Calculated properties

trigonal OsNpPbO$_{6}$ (P$\bar{3}$1c) by r2SCAN+U → EFG V$_{zz}$ (Pb) -8.64 ×10²¹ V/m², quadrupole asymmetry parameter for lead 0.74, EFG V$_{zz}$ (O) 6.03 ×10²¹ V/m², quadrupole asymmetry parameter for oxygen 0.67, modulus of the oxygen nuclear quadrupole coupling e²Qq/h 3.73 MHz, highest O NQR frequency 1.04 MHz
Pb3Br5Cl (C2/m) by r2SCAN+rVV10 → EFG V$_{zz}$ (Cl) -7.74 ×10²¹ V/m², quadrupole asymmetry parameter for chlorine 0.52, modulus of the chlorine nuclear quadrupole coupling e²Qq/h 15.3 MHz, highest Cl NQR frequency 7.99 MHz
τ-Ni$_{20}$Hf$_{3}$B$_{6}$ by r²SCAN → EFG V$_{zz}$ (B) 0.19 ×10²¹ V/m², quadrupole asymmetry parameter for boron 0.00, modulus of the boron nuclear quadrupole coupling e²Qq/h 0.190 MHz, highest B NQR frequency 0.095 MHz
monoclinic ZrAgRbTe$_{3}$ (P2$_{1}$/m) by r2SCAN+rVV10 → EFG V$_{zz}$ (Rb) -1.80 ×10²¹ V/m², quadrupole asymmetry parameter for rubidium 0.24, modulus of the rubidium nuclear quadrupole coupling e²Qq/h 5.80 MHz, highest Rb NQR frequency 2.93 MHz, EFG V$_{zz}$ (Ag) 0.91 ×10²¹ V/m², quadrupole asymmetry parameter for silver 0.82
cubic OsScRa$_{2}$O$_{6}$ (Fm$\bar{3}$m) by r²SCAN → EFG V$_{zz}$ (Ra) 0.52 ×10²¹ V/m², quadrupole asymmetry parameter for radium 0.00, EFG V$_{zz}$ (Sc) -0.26 ×10²¹ V/m², quadrupole asymmetry parameter for scandium 0.00, modulus of the scandium nuclear quadrupole coupling e²Qq/h 1.39 MHz, highest Sc NQR frequency 0.298 MHz
NiSnSe4 (C2/m) by r2SCAN+rVV10 → EFG V$_{zz}$ (Ni) -1.66 ×10²¹ V/m², quadrupole asymmetry parameter for nickel 0.37, modulus of the nickel nuclear quadrupole coupling e²Qq/h 6.51 MHz, highest Ni NQR frequency 3.33 MHz, EFG V$_{zz}$ (Sn) -2.54 ×10²¹ V/m², quadrupole asymmetry parameter for tin 0.32
monoclinic MoNa$_{2}$Te$_{4}$O$_{12}$ (C2/c) by r²SCAN → EFG V$_{zz}$ (Na) 1.01 ×10²¹ V/m², quadrupole asymmetry parameter for sodium 0.67, modulus of the sodium nuclear quadrupole coupling e²Qq/h 2.54 MHz, highest Na NQR frequency 1.36 MHz, EFG V$_{zz}$ (Mo) -4.34 ×10²¹ V/m², quadrupole asymmetry parameter for molybdenum 0.64
orthorhombic CdH$_{2}$F$_{4}$ (Fddd) by r²SCAN → EFG V$_{zz}$ (F) 10.6 ×10²¹ V/m², quadrupole asymmetry parameter for fluorine 0.77
BaSmCuS3 (Cmcm) by r²SCAN → EFG V$_{zz}$ (Ba) 2.72 ×10²¹ V/m², quadrupole asymmetry parameter for barium 0.56, modulus of the barium nuclear quadrupole coupling e²Qq/h 15.5 MHz, highest Ba NQR frequency 8.16 MHz, EFG V$_{zz}$ (Cu) -1.49 ×10²¹ V/m², quadrupole asymmetry parameter for copper 0.54
CH3OSCl (P21/c) by r2SCAN+rVV10 → EFG V$_{zz}$ (C) 2.48 ×10²¹ V/m², quadrupole asymmetry parameter for carbon 0.04, EFG V$_{zz}$ (O) 12.5 ×10²¹ V/m², quadrupole asymmetry parameter for oxygen 0.96, modulus of the oxygen nuclear quadrupole coupling e²Qq/h 7.75 MHz, highest O NQR frequency 2.07 MHz
hexagonal Ga$_{4}$Pt$_{6}$Y (P$\bar{6}$m2) by r²SCAN → EFG V$_{zz}$ (Y) -5.60 ×10²¹ V/m², quadrupole asymmetry parameter for yttrium 0.00
rhombohedral Ru$_{3}$Y$_{2}$Si (R$\bar{3}$m) by r²SCAN → EFG V$_{zz}$ (Si) -3.20 ×10²¹ V/m², quadrupole asymmetry parameter for silicon 0.00
rhombohedral Fe$_{3}$VNb$_{2}$ (R$\bar{3}$m) by r²SCAN → EFG V$_{zz}$ (Nb) -0.35 ×10²¹ V/m², quadrupole asymmetry parameter for niobium 0.00, modulus of the niobium nuclear quadrupole coupling e²Qq/h 2.71 MHz, highest Nb NQR frequency 0.451 MHz, EFG V$_{zz}$ (V) -1.61 ×10²¹ V/m², quadrupole asymmetry parameter for vanadium 0.00
Rh2B (Fdd2) by r²SCAN → EFG V$_{zz}$ (B) 0.39 ×10²¹ V/m², quadrupole asymmetry parameter for boron 0.66, modulus of the boron nuclear quadrupole coupling e²Qq/h 0.387 MHz, highest B NQR frequency 0.207 MHz
Y3Zn2Al9 (Immm) by r²SCAN → EFG V$_{zz}$ (Zn) 1.15 ×10²¹ V/m², quadrupole asymmetry parameter for zinc 0.29, modulus of the zinc nuclear quadrupole coupling e²Qq/h 3.39 MHz, highest Zn NQR frequency 1.00 MHz
hexagonal Co$_{3}$ScGe$_{2}$ (P6/mmm) by r²SCAN → EFG V$_{zz}$ (Sc) 0.13 ×10²¹ V/m², quadrupole asymmetry parameter for scandium 0.38, modulus of the scandium nuclear quadrupole coupling e²Qq/h 0.703 MHz, highest Sc NQR frequency 0.149 MHz, EFG V$_{zz}$ (Co) 4.55 ×10²¹ V/m², quadrupole asymmetry parameter for cobalt 0.82
tetragonal Ga$_{3}$ZnBa (I4mm) by r²SCAN → EFG V$_{zz}$ (Ba) 4.12 ×10²¹ V/m², quadrupole asymmetry parameter for barium 0.00, modulus of the barium nuclear quadrupole coupling e²Qq/h 23.5 MHz, highest Ba NQR frequency 11.8 MHz, EFG V$_{zz}$ (Zn) -0.56 ×10²¹ V/m², quadrupole asymmetry parameter for zinc 0.00
rhombohedral Rb$_{3}$CO$_{3}$F (R$\bar{3}$c) by r²SCAN → EFG V$_{zz}$ (Rb) 4.12 ×10²¹ V/m², quadrupole asymmetry parameter for rubidium 0.92, modulus of the rubidium nuclear quadrupole coupling e²Qq/h 13.3 MHz, highest Rb NQR frequency 7.52 MHz, EFG V$_{zz}$ (C) 3.07 ×10²¹ V/m², quadrupole asymmetry parameter for carbon 0.00
C8H12CuN4O6V2 (P21/c) by r2SCAN+rVV10 → EFG V$_{zz}$ (Cu) -6.22 ×10²¹ V/m², quadrupole asymmetry parameter for copper 0.60, modulus of the copper nuclear quadrupole coupling e²Qq/h 33.1 MHz, highest Cu NQR frequency 17.5 MHz, EFG V$_{zz}$ (V) -3.17 ×10²¹ V/m², quadrupole asymmetry parameter for vanadium 0.20
AgZn(SO4)2 (C2/m) by r²SCAN → EFG V$_{zz}$ (Ag) 12.7 ×10²¹ V/m², quadrupole asymmetry parameter for silver 0.40, EFG V$_{zz}$ (Zn) -2.66 ×10²¹ V/m², quadrupole asymmetry parameter for zinc 0.13, modulus of the zinc nuclear quadrupole coupling e²Qq/h 7.85 MHz, highest Zn NQR frequency 2.35 MHz
rhombohedral InAuAgSr (R3m) by r²SCAN → EFG V$_{zz}$ (In) 13.8 ×10²¹ V/m², quadrupole asymmetry parameter for indium 0.00, modulus of the indium nuclear quadrupole coupling e²Qq/h 257 MHz, highest In NQR frequency 42.9 MHz
monoclinic Au$_{2}$RbF$_{7}$ (C2/c) by r²SCAN → EFG V$_{zz}$ (Rb) 1.18 ×10²¹ V/m², quadrupole asymmetry parameter for rubidium 0.69, modulus of the rubidium nuclear quadrupole coupling e²Qq/h 3.80 MHz, highest Rb NQR frequency 2.05 MHz
MnNbTe5 (P21/m) by r2SCAN+rVV10 → EFG V$_{zz}$ (Mn) -1.34 ×10²¹ V/m², quadrupole asymmetry parameter for manganese 0.46, modulus of the manganese nuclear quadrupole coupling e²Qq/h 10.7 MHz, highest Mn NQR frequency 3.10 MHz, EFG V$_{zz}$ (Nb) -3.02 ×10²¹ V/m², quadrupole asymmetry parameter for niobium 0.82
La2MgZrO (P4/mmm) by r²SCAN → EFG V$_{zz}$ (O) -2.79 ×10²¹ V/m², quadrupole asymmetry parameter for oxygen 0.00, modulus of the oxygen nuclear quadrupole coupling e²Qq/h 1.73 MHz, highest O NQR frequency 0.518 MHz
Mg2CoZn (Imm2) by r²SCAN → EFG V$_{zz}$ (Co) -2.50 ×10²¹ V/m², quadrupole asymmetry parameter for cobalt 0.35, modulus of the cobalt nuclear quadrupole coupling e²Qq/h 25.4 MHz, highest Co NQR frequency 5.38 MHz, EFG V$_{zz}$ (Zn) 2.42 ×10²¹ V/m², quadrupole asymmetry parameter for zinc 0.71
monoclinic C$_{14}$H$_{9}$ClN$_{4}$O$_{2}$ (P2$_{1}$) by r2SCAN+rVV10 → EFG V$_{zz}$ (Cl) 35.2 ×10²¹ V/m², quadrupole asymmetry parameter for chlorine 0.12, modulus of the chlorine nuclear quadrupole coupling e²Qq/h 69.5 MHz, highest Cl NQR frequency 34.9 MHz
triclinic Er$_{2}$ZnS$_{2}$O$_{14}$Te$_{2}$ (P$\bar{1}$) by r²SCAN → EFG V$_{zz}$ (Zn) -4.86 ×10²¹ V/m², quadrupole asymmetry parameter for zinc 0.65, modulus of the zinc nuclear quadrupole coupling e²Qq/h 14.3 MHz, highest Zn NQR frequency 4.02 MHz, EFG V$_{zz}$ (Te) -49.4 ×10²¹ V/m², quadrupole asymmetry parameter for tellurium 0.14
monoclinic C$_{12}$H$_{15}$NO$_{5}$S (P2$_{1}$) by r2SCAN+rVV10 → EFG V$_{zz}$ (N) -9.12 ×10²¹ V/m², quadrupole asymmetry parameter for nitrogen 0.16, modulus of the nitrogen nuclear quadrupole coupling e²Qq/h 4.51 MHz, highest N NQR frequency 3.56 MHz, EFG V$_{zz}$ (S) 7.56 ×10²¹ V/m², quadrupole asymmetry parameter for sulfur 0.22
rhombohedral Ti$_{3}$ZrSb$_{4}$ (R3) by r²SCAN → EFG V$_{zz}$ (Zr) 2.39 ×10²¹ V/m², quadrupole asymmetry parameter for zirconium 0.00, modulus of the zirconium nuclear quadrupole coupling e²Qq/h 10.2 MHz, highest Zr NQR frequency 3.05 MHz, EFG V$_{zz}$ (Ti) 1.50 ×10²¹ V/m², quadrupole asymmetry parameter for titanium 0.38
monoclinic AlMnLi$_{2}$O$_{4}$ (P2$_{1}$/c) by r2SCAN+U → EFG V$_{zz}$ (Mn) 6.82 ×10²¹ V/m², quadrupole asymmetry parameter for manganese 0.21, modulus of the manganese nuclear quadrupole coupling e²Qq/h 54.4 MHz, highest Mn NQR frequency 16.2 MHz, EFG V$_{zz}$ (Al) -1.78 ×10²¹ V/m², quadrupole asymmetry parameter for aluminum 0.60
trigonal Zn$_{2}$SeS (P3m1) by r²SCAN → EFG V$_{zz}$ (Se) 3.38 ×10²¹ V/m², quadrupole asymmetry parameter for selenium 0.00, EFG V$_{zz}$ (S) -0.78 ×10²¹ V/m², quadrupole asymmetry parameter for sulfur 0.00, modulus of the sulfur nuclear quadrupole coupling e²Qq/h 1.30 MHz, highest S NQR frequency 0.651 MHz
BaCaAsI (R3m) by r2SCAN+rVV10 → EFG V$_{zz}$ (Ba) 0.95 ×10²¹ V/m², quadrupole asymmetry parameter for barium 0.00, modulus of the barium nuclear quadrupole coupling e²Qq/h 5.44 MHz, highest Ba NQR frequency 2.72 MHz, EFG V$_{zz}$ (Ca) 2.03 ×10²¹ V/m², quadrupole asymmetry parameter for calcium 0.00